Crystal & System & Functional & Remark & Direct multiphonon capture cross-section at 300 K (electron capture at charge -4) [cm²] & Direct multiphonon capture cross-section at 150 K (electron capture at charge -4) [cm²] & Direct multiphonon capture cross-section at 450 K (electron capture at charge -4) [cm²] & Direct multiphonon capture coefficient at 300 K (electron capture at charge -4) [cm³/s] & Activation energy of the capture cross-section near 300 K (electron capture at charge -4) [eV] \\
\hline
monoclinic HfO$_2$ & Re incorporated on the Hf sublattice ($\mathrm{Re_{Hf}}$), net spin 1 μB at charge -4 and 0 μB at charge -5 & HSE06 + one-dimensional multiphonon theory & an unsure charge correction; the repulsion is overstated; such values missed their lab check badly, and real capture can be far faster & 9.5e-22 & 1e-23 & 7.6e-21 & 8.9e-15 & 0.15 \\